Calculated properties

* AuNi<sub>2</sub>AgO<sub>4</sub> (P-6m2, #187): r2SCAN+U mean Bader charge (Ag) 0.57 e, mean Bader charge (Ni) 1.42 e, mean Bader charge (Au) 0.58 e, mean Bader charge (O) -1.00 e
* La2AgZn3In4 (P-4m2): r2SCAN meta-GGA mean Bader charge (La) 1.48 e, mean Bader charge (Ag) -0.62 e, mean Bader charge (Zn) -0.37 e, mean Bader charge (In) -0.31 e
* Cu2Ti5S10 (P-1): r2SCAN meta-GGA mean Bader charge (Cu) 0.67 e, mean Bader charge (Ti) 1.78 e, mean Bader charge (S) -1.03 e
* CoCaN<sub>3</sub> (C2/m, #12): r2SCAN meta-GGA mean Bader charge (Ca) 1.53 e, mean Bader charge (Co) 0.77 e, mean Bader charge (N) -0.77 e
* MnZn<sub>3</sub>Se<sub>4</sub> (I-42m, #121): r2SCAN meta-GGA mean Bader charge (Zn) 0.83 e, mean Bader charge (Mn) 1.13 e, mean Bader charge (Se) -0.91 e
* Cu<sub>2</sub>Mg<sub>5</sub>La (Immm, #71): r2SCAN meta-GGA mean Bader charge (La) 1.36 e, mean Bader charge (Mg) 1.05 e, mean Bader charge (Cu) -3.31 e
* Ni<sub>4</sub>Hf<sub>3</sub>As<sub>4</sub> (I-42m, #121): r2SCAN meta-GGA mean Bader charge (Hf) 1.70 e, mean Bader charge (Ni) -0.46 e, mean Bader charge (As) -0.82 e
* ZrScAs<sub>2</sub> (P4/mmm, #123): r2SCAN meta-GGA mean Bader charge (Sc) 1.64 e, mean Bader charge (Zr) 1.73 e, mean Bader charge (As) -1.69 e